First-principles data

DD-PBE0 on HSE06 geometries predicts that W on Si's site in 4H-SiC (P63mc) (4H polytype, charge 0, spin 1, on the quasi-cubic site of Si, about C3v symmetry, nucleus: C with 3 Si at 1.86 to 1.87 Å and 1 W at 2.02 Å, 2.02 Å from the atom with the most spin, mean of 3 alike) has an isotropic ¹³C hyperfine coupling a of -11.3 MHz, an axial ¹³C hyperfine coupling b (A∥ = a + 2b) of 0.69 MHz and a net spin on the atom (in its Voronoi cell) of 0.054 electrons.